Formula  Symmetry  System  Theory  Remark  Most positive stable net charge [e]
orthorhombic HfO$_{2}$  Pca2$_{1}$  Sc atom occupying a Hf lattice site ($\mathrm{Sc_{Hf}}$)  hybrid DFT (HSE06)  the host may rearrange around Sc_Hf(+1); shallow levels aren't counted  1